| Formula | Case | Functional | Result |
|---|---|---|---|
| third transition state in the aqueous cleavage of the Si-O bond of SiF3-OSiF3 (a cluster model of SiO2) by water | 3 further explicit waters, in pure water, associative path; at this point: Si-O breaks and H transfer | B3LYP-D4/C-PCM | distance between the central Si and the leaving O 2.235 angstrom; magnitude of the imaginary frequency ν‡ 400 cm⁻¹ |
| the first transition state in the aqueous cleavage of the Si-O bond of Si(CH3)2F-OSiH3 (a cluster model of a low-k organosilicate) by water | 3 further explicit waters, in pure water, associative path; at this point: Si-O forms and 2 H transfers | B3LYP-D4/C-PCM | distance between the central Si and the leaving O 1.727 angstrom; magnitude of the imaginary frequency ν‡ 646 cm⁻¹; Si-O distance (forming bond) 1.830 angstrom; bond angle between the attacking and departing groups 90 ° |
| third TS of the aqueous SiF3-OSiH3 + HF reaction (Si-O bond-breaking pathway, cluster model of SiO2) | 3 further explicit waters, etchant at 1 mol/L, associative path; at this point: H transfer | B3LYP-D4/C-PCM | distance between the central Si and the leaving O 1.806 angstrom; magnitude of the imaginary frequency ν‡ 563 cm⁻¹ |
| the intermediate in the aqueous cleavage of the Si-O bond of Si(CH3)(OH)2-OSiH3 (a cluster model of a low-k organosilicate) by water (helped by F⁻) | 3 further explicit waters, etchant at 1 mol/L, associative path; at this point: adduct | B3LYP-D4/C-PCM | distance between the central Si and the leaving O 1.733 angstrom |
| Si-O scission intermediate (SiO2 model cluster: Si(OSiH3)(OH)F-OSiH3, etching species: HF2⁻, solvent: water) | 3 further explicit waters, etchant at 1 mol/L, associative path; at this point: adduct | B3LYP-D4/C-PCM | distance between the central Si and the leaving O 1.680 angstrom |
| the second intermediate in the aqueous cleavage of the Si-O bond of SiF3-OB(OH)3⁻ (a cluster model of borosilicate glass) by acid hydrolysis with H3O⁺ | 3 further explicit waters, etchant at 1 mol/L, associative path; at this point: adduct | B3LYP-D4/C-PCM | distance between the central Si and the leaving O 1.633 angstrom |
| first intermediate in the aqueous cleavage of the Si-O bond of Si(OH)2-O in the ring Si(OH)2O(Si(OH)2O)3 (a cluster model of SiO2) by acid hydrolysis with H3O⁺ | 3 further explicit waters, etchant at 1 mol/L, associative path; at this point: adduct | B3LYP-D4/C-PCM | distance between the central Si and the leaving O 1.639 angstrom |
| the second intermediate in the aqueous cleavage of the Si-O bond of SiF3-OSiH3 (a cluster model of SiO2) by water (helped by HF) | 3 further explicit waters, etchant at 1 mol/L, associative path; at this point: adduct | B3LYP-D4/C-PCM | distance between the central Si and the leaving O 1.673 angstrom |